First-principles data

Task: estimate the r2SCAN meta-GGA result for CaHg₃O₂ in C2/m, No. 12.
Answer: net spin moment 0.00 μB per atom

Q: What does OFR2 give for L10-ordered MnGa?
A: The ρ is 7.97 g/cm3 and the total density of states (TDOS) at E_F is 0.42 per eV per atom.

Task: estimate the r2SCAN meta-GGA result for Cs₄SnSe₄ in Pnma, No. 62.
Answer: net spin moment 0.00 μB per atom

Q: What does r2SCAN meta-GGA give for K4Mg3BeTe4Cl4 in P1?
A: The stabilisation energy of the self-trapped hole relative to the delocalised hole is 0.39 eV and the ε_STH − ε_VBM is 1.11 eV.

Task: estimate the r2SCAN meta-GGA result for the (112) face of ZrPtSi in Pnma, No. 62.
Answer: work function Φ 4.31 eV

Q: What does r²SCAN+U+rVV10 give for Cu7Al2O10 in P-1 (remark: the magnetic order is undecided)?
A: The net spin moment is 0.05 μB per atom.

Task: estimate the r2SCAN meta-GGA result for Ba5Ta4O14 in C2/m.
Answer: bulk elastic modulus 129 GPa

Task: estimate the r2SCAN meta-GGA result for Fe₁₉Ga₃GeTe₄ in Pmm2, No. 25.
Answer: volume per atom 15.1 Å³/atom

Task: estimate the r2SCAN meta-GGA result for K8Sc9Zr18O18N18 in Cm.
Answer: rigidity modulus 88 GPa and elastic modulus 221 GPa

Task: estimate the r2SCAN meta-GGA result for Cd4Be3Si3O12Te in P-43n.
Answer: heat of formation -2.40 eV atom⁻¹

Q: What does HSE06 hybrid DFT give for Pb3WN4 in R3m?
A: The net spin moment is 0.00 μB per atom.

Task: estimate the GGA-PBEsol result for ScTiTaOs₄Al in P4/mmm, No. 123.
Answer: bulk elastic modulus 255 GPa